{"formula": "gas-phase reaction RhCl3 → RhCl2 + Cl", "xc": "a collision-limit estimate on ωB97M(2)//PBE0-D3(BJ) with Lindemann falloff", "remark": "not checked against measurements; a ground state's spin is unsure; the products need a change of spin", "common logarithm of an upper bound to k in s⁻¹ at 300 °C, N₂ bath gas at 100 Pa": -6.8}
{"formula": "Si_Ni at the Σ5(310)[001] STGB in NiAl (CsCl structure)", "case": "3.86 solute atoms per nm²", "xc": "LAK + Landauer transport", "remark": "the same calculation in r2SCAN missed its lab check on pure metals' clean boundaries; the solute changed the boundary's structure; may not be converged", "impurity-induced excess boundary resistance (resistance × area) [fΩ m²]": 0.662, "specific resistance [fΩ m²]": 1.26, "average probability of electron reflection [%]": 55.6, "Landauer conductance divided by cross-sectional area [×10¹⁵ S/m²]": 0.4425}
{"formula": "amorphous-phase In₂O₃", "case": "O atom (bonded to 3 In; 3.28 Å from the defect) at an O vacancy (charge 0; the missing O was bonded to 4 In; nearest metals In at 1.6 Å, In at 2.1 Å, In at 2.1 Å and In at 2.7 Å)", "xc": "LAK on r2SCAN geometries", "remark": "such values missed their lab check; a learned potential made the glass; it may ionize in a larger cell", "electric quadrupole coupling constant C_Q of the O-17 nucleus [MHz]": 5.01}
{"formula": "isolated Cu adatom on Cu(100) with 0.25 ML O", "xc": "r2SCAN+rVV10", "remark": "the added element's arrangement is assumed", "adatom–Cu bond length (shortest) at the most stable site [Å]": 2.39, "z_ad − z_top(clean) at the lowest-energy site [Å]": 0.81, "Bader charge q in the most favorable site [e]": 0.08, "magnitude of the adatom's Hirshfeld magnetic moment (spin only) at the lowest-energy site [μ_B]": 0.00}
{"formula": "reaction Al(CH3)(Cp)* → Al(CH3)* + (Cp)* on Al-terminated γ-TiAl(110)", "xc": "RPBE//rev-vdW-DF2", "remark": "this method puts whole depositions too far uphill", "ΔE_r (each adsorbed species calculated separately) [eV]": -0.36}
{"formula": "Mo((CH3)3CN)2(N(CH3)2)2 adsorbed on Mo(110) precovered with 24.0 B per nm²", "case": "1.75 nm² cell", "xc": "rev-vdW-DF2", "remark": "the search may have missed a lower arrangement of the layer", "closest Mo(ads)–B(surf) contact [Å]": 2.68, "closest N(ads)–B(surf) contact [Å]": 1.52, "d(C–C) in the adsorbate [Å]": 1.54, "longest intra-adsorbate Mo-N bond length [Å]": 2.39, "longest intra-adsorbate C-N bond length [Å]": 1.49}
{"formula": "O vacancy near the amorphous Al₂O₃/amorphous SiO₂ interface", "case": "0.5 Å into the amorphous SiO2 from interface 1, at a site bonded to 1 Al + 1 Si", "xc": "TASK", "remark": "one site in one model; a metastable level in HSE06; the same calculation in HSE06 missed its lab check", "+2/+1 trap level above the valence band edge of amorphous Al₂O₃ [eV]": 1.70, "+1/0 trap level above the valence band edge of amorphous Al₂O₃ [eV]": 0.91}
{"formula": "borophosphosilicate glass (Si₂₈B₆P₄O₇₅, B:P:Si = 3:2:14)", "case": "reaction P-O + H2O → P-OH + H-O of one molecule with one P-O bond, at one 1.56 Å bond picked as typical, with the attacked P bonded to 4 O, and the leaving O to 1 P and 1 Si at an angle of 147° to the bond", "xc": "r2SCAN on r2SCAN+rVV10 geometries", "remark": "not checked against measurements; the glass is a bond-switching model; other bonds change too", "insertion energy of the intact molecule from the gas phase to a site beside the bond in the empty glass [eV]": -0.50}
{"formula": "baddeleyite (zirconium oxide)", "case": "Ru replacing Zr, net spin 2 μB at charge 0 and 1 μB at charge -1", "xc": "DFT-HSE06", "trap level E_t − E_v (-1/0) [eV]": 2.77, "trap depth E_c − E_t (-1/0) [eV]": 2.52}
{"formula": "HMe-amd adsorbed on Al-terminated RuAl(100)", "case": "HMe-amd: N,N'-dimethylacetamidine", "xc": "detailed balance with unit sticking on optB88-vdW//rev-vdW-DF2", "remark": "the same calculation in rev-vdW-DF2 missed its lab check on binding energies", "log10 of the thermal desorption rate constant k_des in s⁻¹ at 200 °C": -1.8, "log10 of the thermal desorption rate constant k_des in s⁻¹ at 300 °C": 2.0, "log10 of the thermal desorption rate constant k_des in s⁻¹ at 400 °C": 4.6}
{"formula": "vapor-phase ligand metathesis of HfI₄ with Al(CH₃)₃ giving Hf(CH₃)I₃ and Al(CH₃)₂I", "xc": "ωB97M-V//ωB97X-D3(BJ)", "remark": "not checked against measurements; a lower saddle may exist; one step's saddle wasn't found in DFT", "singlet TS enthalpy at 298 K with respect to the isolated reactants (step 2 of 2) [kJ/mol]": -3.2}
{"formula": "amorphous InGaZnO4 with 6.9 OH per nm²", "case": "reaction O-H* + SnMe4 → O-SnMe3* + CH4 (first ligand exchange), 1.16 nm² cell", "xc": "transition-state theory on r2SCAN+rVV10", "remark": "this method missed its lab check on barriers; one patch of a glass that a learned potential made", "decadic logarithm of the unimolecular rate constant (s⁻¹) for reaction of the adsorbed complex at 100 °C": -1.2, "decadic logarithm of the unimolecular rate constant (s⁻¹) for reaction of the adsorbed complex at 200 °C": 1.7, "decadic logarithm of the unimolecular rate constant (s⁻¹) for reaction of the adsorbed complex at 300 °C": 3.6, "decadic logarithm of the unimolecular rate constant (s⁻¹) for reaction of the adsorbed complex at 400 °C": 4.9}
{"formula": "zinc-blende boron arsenide", "case": "H in an interstitial position, in the lowest form on its migration path", "xc": "DFT-PBEsol", "remark": "not checked against measurements", "relaxation volume in charge state -1 with the Fermi level at the valence band maximum [Å³]": 5.6, "trace of the relaxation volume tensor for q = -1, E_F at the CBM [Å³]": 6.7}
{"formula": "aqueous conversion of [Fe(C4H4O5)(H2O)4]⁺ (octahedral, sextet, ligand bound by 1 alcohol O and 1 carboxyl O, protonated at carboxyl O) to [Fe(C4H5O5)(OH)(H2O)3]⁺ (octahedral, sextet, ligand bound by 1 alcohol OH and 1 carboxyl O, protonated at carboxyl O and coordinated alcohol O)", "case": "balanced by liquid water; ligand, in any protonation state: L-malate", "xc": "ωB97M-V/SMD//B3LYP-D4 with no outer waters", "remark": "not checked against measurements", "standard Gibbs energy change (ΔG°, 25 °C) [kJ/mol]": 14.1}
{"formula": "an adlayer of NH on Co/Si-terminated CoSi(100)", "case": "1.17 nm² cell", "xc": "RPBE//rev-vdW-DF2", "remark": "not checked against measurements; the surface itself rearranges", "E_f per adsorbate at 17.9 nm⁻² (average, referenced to NH₃(g) and H₂(g)) [eV]": 1.17, "E_f per adsorbate at 20.5 nm⁻² (average, referenced to NH₃(g) and H₂(g)) [eV]": 1.28}
{"formula": "cyclo[C(CH(CH₃)₂)CH₂CH₂C(CH₃)CHCH]* → cyclo[C(CH(CH₃)₂)CHCH₂C(CH₃)CHCH]* + H* on Ru(0001)", "xc": "r2SCAN+rVV10//rev-vdW-DF2", "remark": "not checked against measurements", "ΔE_r (each adsorbed species calculated separately) [eV]": -0.93}
{"formula": "zinc-blende aluminum arsenide", "sg": "F4̄3m", "case": "Bi replacing As, with the pure elements as reservoirs", "xc": "rev-vdW-DF2 with HSE06 band edges", "remark": "not checked against measurements", "formation energy for E_F in the middle of the band gap [eV]": 1.77, "energetically most favorable charge state, Fermi level halfway between VBM and CBM [e]": 0.00}
{"formula": "gas-phase reaction WBr4 + SiH4 → WHBr3 + SiH3Br", "xc": "r2SCAN-D4//PBE0-D3(BJ)", "remark": "not checked against measurements; oxidative addition wasn't searched", "enthalpy of activation, ΔH‡, at T = 298 K for a single step, with separated reactants as the zero of enthalpy [kJ/mol]": 69.3}
{"formula": "a-Al₂O₃ with an OH site density of 7.2 sites/nm²", "case": "tricarbonyl(cycloheptatriene)molybdenum adsorbed on a full inhibitor layer of butylphosphonic acid (bound by BuPO3H2 + OH* → PC4H10O3* + H2O; 5.4 per nm²), 1.11 nm² cell", "xc": "HSE06-D3(BJ)//r2SCAN+rVV10", "remark": "not checked against measurements; one patch of a glass that a learned potential made; the reference layer relaxed to a lower form; the slab has a lower form", "adsorption energy for molecular (undissociated) adsorption, negative if favourable [eV]": -0.72}
{"formula": "perovskite (BaTiO₃)_8 containing 1 Ti-site Al and 1 O-site F", "case": "lowest arrangement found, stress-free, space group Cm", "xc": "HSE06 on r2SCAN+rVV10 geometries", "remark": "not checked against measurements", "calculated band gap [eV]": 3.4}
{"formula": "HCl* → Cl* + H* on Si-terminated CoSi₂(111)", "xc": "rev-vdW-DF2", "remark": "not checked against measurements", "ΔE_r (each adsorbed species calculated separately) [eV]": -1.07}
{"formula": "W (110), bare", "case": "reaction C4H11OSi* → CH3* + C3H8OSi* at a full inhibitor layer of methoxytrimethylsilane (bound by SiMe3(OMe) → SiC4H11O* + ½ H2; 2.7 per nm²), 1.48 nm² cell", "xc": "RPBE//r2SCAN+rVV10", "remark": "r2SCAN+rVV10 missed its lab check on layers' densities and losses; a product that is written as adsorbed lies loose; other bonds change too; some of the layer's molecules broke further as it was packed; the products may lie far above their lowest places", "reaction energy to the adsorbed products [eV]": 0.13}
{"formula": "MoSi₂ (molybdenum disilicide)", "case": "(5 3 0) surface, C11b structure, unreconstructed, vicinal to (110)", "xc": "r2SCAN+rVV10 on rescaled PBEsol geometries", "remark": "not checked against measurements", "WF [eV]": 4.5}
{"formula": "a 6-atom Co cluster on bare Si(100), with buckled dimers (p(2×2))", "case": "lowest form found, unreacted with the surface", "xc": "r2SCAN+rVV10", "remark": "this method missed its lab check; an atom lies within the surface; a larger cell may hold a lower, longer shape; rests on an intact structure that is metastable against reacting with the surface; the reference is hcp Co, though this method puts fcc lower", "E_form per atom (vs. bulk metal) [eV]": 0.66}
{"formula": "Mg-doped wurtzite ZnO with Mg on 66.7% of cation sites", "case": "(0001) film at -2% biaxial strain, one quasi-random Mg32Zn16O48 cell", "xc": "DFT-r2SCAN", "remark": "the same calculation in r2SCAN+rVV10 missed its lab check", "ε_∞,⊥": 3.15, "high-frequency relative permittivity ε_∞ along c": 3.24}
{"formula": "reaction Cu(dmap)2* + H* → Cu(dmap)* + Hdmap* on Al-terminated θ-CuAl2(001)", "case": "Hdmap: 1-dimethylamino-2-propanol, dmap: 1-dimethylamino-2-propoxide", "xc": "harmonic transition-state theory on rev-vdW-DF2", "remark": "this method missed its lab check on barriers; an earlier saddle may be higher", "log10 of the forward rate constant in s⁻¹ at 200 °C, per site at unit coverages": 0.1, "log10 of the forward rate constant in s⁻¹ at 300 °C, per site at unit coverages": 2.3, "log10 of the forward rate constant in s⁻¹ at 400 °C, per site at unit coverages": 3.9, "log10 of the reverse reaction rate per site in s⁻¹ at unit coverages and 300 °C": 4.3}
{"formula": "wurtzite AlN with Gd on 8.33% of the cation sites", "case": "(0001) film at +2% biaxial strain, one quasi-random Al44Gd4N48 cell", "xc": "HSE06 on r2SCAN+rVV10 geometries", "remark": "this method missed its lab check; 4f levels left out", "calculated band gap (counting any defect levels) [eV]": 4.7}
{"formula": "a-InGaZnO (In:Ga:Zn = 1:4:1)", "case": "O atom (neighbours Ga at 1.86 Å (which has 4 O), In at 2.12 Å (3 O), In at 2.17 Å (6 O); 3.28 Å from the defect) at an O vacancy (charge +1; the missing O was bonded to 1 In and 2 Ga; nearest metals In at 1.6 Å, Ga at 2.6 Å, Ga at 3.1 Å, Zn at 3.3 Å and Ga at 3.4 Å)", "xc": "HSE06 on r2SCAN geometries", "remark": "not checked against measurements; a learned potential made the glass; this form is never the stable one in HSE06", "oxygen-17 isotropic hyperfine coupling (HFC) [MHz]": -62.7, "smallest-magnitude principal value of the ¹⁷O hyperfine tensor [MHz]": -52.9, "intermediate-magnitude principal value of the ¹⁷O hyperfine tensor [MHz]": -53.1, "largest-magnitude ¹⁷O A-tensor principal component [MHz]": -82.0}
{"formula": "bare β-Si3N4(0001)", "case": "band of the rock of CH3 bonded to C (mixed with the rock of CH3 bonded to N; rock of CH2 bonded to C and N; the highest in wavenumber of 4 such; 2 modes per cell) at the reacting site after the step Hf(NEtMe)4 → Hf(NEtMe)3* + NEtMe*, 1.5 nm² cell", "xc": "DFT-PBEsol", "remark": "such values missed their lab check in r2SCAN+rVV10; the product may have lower forms", "intensity-weighted ⟨ν̃_harm⟩ [cm-1]": 1178}
{"formula": "gas-phase dissociative ionization e⁻ + IrCp(C4H6) → Ir(C4H6) + Cp⁺ + 2 e⁻", "case": "ligand: butadiene", "xc": "PBE0-D3(BJ)//ωB97X-D3(BJ)", "remark": "not checked against measurements", "thermochemical threshold at 0 K [eV]": 13.69}
{"formula": "single Ru adatom at a square-microfacet (A-type) step on the Ni(111) surface", "xc": "transition-state theory on r2SCAN+rVV10 with RPBE's prefactor", "remark": "this method missed its lab check on barriers", "interlayer mass-transport rate per path, hopping mechanism, downward, at 25 °C [s⁻¹]": 0.33, "interlayer mass-transport rate per path, hopping mechanism, downward, at 100 °C [s⁻¹]": 120, "interlayer mass-transport rate per path, hopping mechanism, downward, at 250 °C [s⁻¹]": 94000, "interlayer mass-transport rate per path, hopping mechanism, downward, at 400 °C [s⁻¹]": 3.8e+06}
{"formula": "a-SiO₂ (1 OH per 6 Si, Si₃₆O₇₅H₆ supercell)", "case": "reaction Si-O + H2 → Si-H + H-O of one molecule with one Si-O bond, at one 1.63 Å bond picked for a low transition state, with the attacked Si bonded to 4 O, and the leaving O to 2 Si at an angle of 138° to the bond", "xc": "PBE0-D3(BJ) on r2SCAN+rVV10 geometries", "remark": "the glass is a bond-switching model", "calculated band gap at Γ of the host cell before the molecule is added [eV]": 8.26, "calculated band gap E_g of the simulation cell (Γ point, pre-reactive complex) [eV]": 8.30, "calculated gamma-point energy gap of the simulation cell at the TS geometry [eV]": 8.11, "calculated cell bandgap at the Γ point after the reaction [eV]": 8.02}